1. amorphous Te0.46Se0.32Ge0.22: r2SCAN+rVV10 (remark: a learned potential made the glass) static dielectric constant 20.4
2. amorphous hafnium silicon oxynitride (Si/(Hf+Si) = 0.49, N/(N+O) = 0.2): DFT-r2SCAN (remark: a learned potential made the glass) static dielectric constant 11.813
3. amorphous Al61Si39 oxynitride with 22% N: DFT-r2SCAN (remark: a learned potential made the glass) static dielectric constant 7.750
4. amorphous Hf0.7Nb0.3O2.15: DFT-r2SCAN (remark: a learned potential made the glass) static dielectric constant 20.531
5. amorphous Ta0.39Zr0.31Hf0.3O2.2: DFT-r2SCAN (remark: a learned potential made the glass) static dielectric constant 19.280
6. amorphous Si82Al11B7 oxynitride with 80% N: DFT-r2SCAN (remark: a learned potential made the glass) static dielectric constant 8.370
7. amorphous Te0.51Ge0.19Sb0.18Se0.12: DFT-r2SCAN (remark: a learned potential made the glass) static dielectric constant 30.141
8. amorphous Sn54In29Ge17 oxide: DFT-r2SCAN (remark: a learned potential made the glass) static dielectric constant 13.970
9. amorphous Sn0.6Mg0.29Zn0.11O1.6: DFT-r2SCAN (remark: a learned potential made the glass) static dielectric constant 13.499
10. amorphous Si0.63Ti0.19Ba0.18O1.82: DFT-r2SCAN (remark: a learned potential made the glass) static dielectric constant 7.983
11. amorphous Hf0.85Al0.15O1.93: DFT-r2SCAN (remark: a learned potential made the glass) static dielectric constant 16.822
12. amorphous silicon magnesium oxynitride (Mg/(Si+Mg) = 0.44, N/(N+O) = 0.21): DFT-r2SCAN (remark: a learned potential made the glass) static dielectric constant 7.852
13. amorphous Nb0.74Zr0.21La0.05O2.34: DFT-r2SCAN (remark: a learned potential made the glass) static dielectric constant 20.736
14. amorphous Sn0.8Zr0.2Ox: DFT-r2SCAN (remark: a learned potential made the glass) static dielectric constant 15.442
15. amorphous Hf52Y37Ti11 oxide: DFT-r2SCAN (remark: a learned potential made the glass) static dielectric constant 19.494
16. amorphous Si0.35Al0.34La0.31O1.67: DFT-r2SCAN (remark: a learned potential made the glass) static dielectric constant 12.105